DFT results

compound & symmetry & system & theory & remark & specific surface energy [J m⁻²] \\
\hline
TaPt & P4/mmm & (110) surface, 13.8 Å film & PBEsol & - & 2.89 \\
tetragonal Ba-Au-Ga-Al compound BaAu$_{2}$GaAl(100) & I$\bar{4}$m2, tetragonal & film 6.7 angstroms in thickness & WC & doubtful: it includes the strain energy of another functional's geometry & 0.93 \\
tetragonal SrMgGaGe$_{2}$ (strontium magnesium gallium germanide) & I$\bar{4}$m2, tetragonal & (100) slab, film 6.5 angstroms in thickness & PET-MAD-S 1.6 (machine-learned potential) & - & 0.92 \\
cubic V-Mn-Al compound VMnAl$_{2}$(110) & F$\bar{4}$3m, cubic & film 4.1 angstroms in thickness & PBEsol & - & 2.15 \\
LuVO$_{3}$ perovskite(001) & - & film 7.7 angstroms in thickness & WC & doubtful: it includes the strain energy of another functional's geometry & 1.65 \\
cubic LiBa$_{2}$RuO$_{6}$ (lithium barium ruthenium oxide) & Fm$\bar{3}$m, cubic & (110) slab, film 11.3 angstroms in thickness & r2SCAN & - & 0.70 \\
hexagonal La$_{3}$ZnAl$_{3}$Si$_{2}$ (lanthanum zinc aluminum silicide) & P$\bar{6}$2m, hexagonal & (10$\bar{1}$0) slab, film 18.7 angstroms in thickness & LDA & doubtful: it includes the strain energy of another functional's geometry & 1.18 \\
trigonal Co-Pd-Sn compound CoPdSn$_{2}$(10$\bar{1}$0) & P$\bar{3}$m1, trigonal & film 13.6 angstroms in thickness & r2SCAN & doubtful: it includes the strain energy of another functional's geometry & 1.17 \\
monoclinic Zn$_{3}$SSe$_{2}$(010) & Cc, monoclinic & film 5.9 angstroms in thickness & r2SCAN & - & 0.51 \\
BaVSn2F8 & P-1 & (010) surface, 11.0 Å film & SevenNet-l3i5 (machine-learned potential) & - & 0.10 \\
monoclinic V-Mo compound V$_{5}$Mo$_{7}$(100) & C2/m, monoclinic & film 6.5 angstroms in thickness & r2SCAN & - & 3.11 \\
tetragonal CaWO$_{4}$ (calcium tungsten oxide) & I4$_{1}$/amd, tetragonal & (100) slab, film 7.4 angstroms in thickness & PBEsol & - & 0.36 \\
cubic La-Sc-Ag-Ga compound LaScAgGa(110) & F$\bar{4}$3m, cubic & film 10.1 angstroms in thickness & HSE06 & doubtful: it includes the strain energy of another functional's geometry & 1.00 \\
CaAuIn & Pnma & (100) surface, 14.6 Å film & r2SCAN & - & 0.91 \\
cubic Nb-Mn-Ir-Al compound NbMnIrAl(110) & F$\bar{4}$3m, cubic & film 10.7 angstroms in thickness & PBEsol & - & 2.53 \\
orthorhombic Sr-Au-Sn compound SrAuSn$_{2}$(001) & Cmcm, orthorhombic & film 7.0 angstroms in thickness & r2SCAN & - & 0.64 \\